DFT results

Calculations on the coincidence interface of W(110) with Al-terminated α-Al2O3(0001) (matched at 11:4 surface cells, rotated by 7.1°, Al2O3 strained by 3% and -3.4%) with r2SCAN meta-GGA (remark: this method missed its lab check; an idealized interface; the partner is strained, as a thick film wouldn't be) yield an adhesion energy of 1.47 J/m2 and a W_sep, each face keeping its interfacial atoms of 2.32 J/m2. With ωB97X-D3(BJ), we obtain for the transition state for gas-phase oxidative addition of SiH2Cl2 to RhCl(CO)2 to give Rh(SiH2Cl)Cl2(CO)2 (on the singlet potential energy surface) a r_Si–Cl (breaking bond) of 2.26 Å, a Si-Cl Mayer bond order (breaking bond) of 0.73, an incipient Rh–Si bond distance of 2.57 Å, a Mayer bond order (MBO) of the Rh–Si bond being formed of 0.41, an incipient Rh–Cl bond distance of 2.35 Å and a Mayer bond order (MBO) of the Rh–Cl bond being formed of 0.55. With ωB97M-V//ωB97X-D3(BJ), we obtain for the gas-phase dissociation RhCl(PF3)⁻ → RhCl + PF3⁻ (remark: not checked against measurements) a dissociation energy at 0 K of 5.04 eV. With PBE0-D3(BJ)//ωB97X-D3(BJ), we obtain for gas-phase dissociative attachment (e + Sc(SiH3)Cl2 → SiH3 + ScCl2⁻) (remark: not checked against measurements) a 0 K thermochemical threshold energy of 0.93 eV. Calculations on the reaction O-H* + HfCp(NMe2)3 → O-Hf(C5H5)(NMe2)2* + HNMe2 (first ligand exchange) on α-cristobalite SiO2(101) with 4.9 Q3 silanols (single Si-OH) per nm² (1.63 nm² simulation cell) with r²SCAN+rVV10 yield a ΔZPE‡ (transition state minus adsorbed state) of -0.08 eV, a difference in zero-point energy between the transition state and the separated reactants of -0.06 eV, a zero-point correction to E_ads before reaction of 0.01 eV and a zero-point vibrational contribution to the energy of reaction, from isolated reactants to isolated products of 0.02 eV. With PBE0-D3(BJ)//ωB97X-D3(BJ), we obtain for the gas-phase dissociation AlEtCl → AlCl + C2H5 (remark: not checked against measurements) a D_0 of 1.32 eV. Calculations on Ta(CH2)(CH3)2Cl2* on Si-terminated TaSi2(10-12) with optB88-vdW//rev-vdW-DF2 (remark: the same calculation in rev-vdW-DF2 missed its lab check) yield a formation energy ΔEf with respect to solid tantalum and gaseous CH4, HCl and H2 of -0.62 eV. Calculations on the etch step NF3(g) → 3 F (each on 1 Al) + N (on 1 Al and 1 N) (NF3 breaking its N-F bond) on bare (10-10)-oriented AlN substrate (lateral cell size: 0.93 nm²) with rev-vdW-DF2//r²SCAN+rVV10 (remark: not checked against measurements) yield a reactant adsorption energy (negative if bound) of -0.41 eV and an E(product) − E(separated reactants) of -10.02 eV. With transition-state theory on optB88-vdW//r²SCAN+rVV10 (no better than guessing on published processes), we obtain for the initial uptake of MoCl5 after the inhibitor trimethoxy(propyl)silane (100 Pa; a full layer wherever it stays) on OH-terminated Cu2O(100) (5.6 bridging groups per nm², a model for native Cu oxide) relative to OH-terminated amorphous SiO2 (4.1 groups per nm²) (10 Pa precursor partial pressure) (remark: r2SCAN+rVV10 missed its lab check on sticking probabilities; first steps on ideal surfaces, not a film's selectivity; one patch of a glass that a learned potential made; the slab has a lower form; this approach missed its lab check on selectivity; uptake on SiO2 may be too low; uptake on oxidised Cu may be too high) a log10 of the uptake rate ratio, surface-oxidized Cu versus SiO2, 250 °C of 21.3, a log10 of the uptake rate ratio, surface-oxidized Cu versus SiO2, 400 °C of 17.6 and a log10 of the uptake rate ratio, surface-oxidized Cu versus SiO2, 550 °C of 1.0. Calculations on interstitial B in TiSi (Pnma) (most stable site, B next to 2 Si and 4 Ti) with r2SCAN meta-GGA (remark: rough, from a coarse k-mesh) yield a defect relaxation volume of 7.0 Å^3. With transition-state theory on r²SCAN+rVV10, we obtain for the reaction [C2H3O2]* + Ru(acac)3 → acac* + [C2H3O2]Ru(acac)2 (Ru(acac)3 = tris(acetylacetonato)ruthenium) at a full inhibitor layer of acetic acid (bound by AcOH + NH2* → C2H3O2* + NH3; 4.3 per nm²), less one molecule per cell, on a-Si3N4 with 4.3 NH2/nm² and 4.3 NH/nm² (1.16 nm² supercell, gas pressure 10 Pa) (remark: not checked against measurements; its edge-sharing tetrahedra may be unusually reactive; one patch of a glass that a learned potential made; the slab has a lower form; with estimated vibrations) a log10 of the net turnover frequency in s⁻¹ at 150 °C, neglecting competing reactions of -32.3, a log10 of the net turnover frequency in s⁻¹ at 250 °C, neglecting competing reactions of -26.9 and a log10 of the net turnover frequency in s⁻¹ at 350 °C, neglecting competing reactions of -23.1. Calculations on the gas-phase ion-pair formation e⁻ + Cl2 → Cl⁺ + Cl⁻ + e⁻ (parent molecule: chlorine) with B2GP-PLYP-D3(BJ)//ωB97X-D3(BJ) (remark: not checked against measurements) yield a 0 K thermochemical threshold energy of 11.66 eV.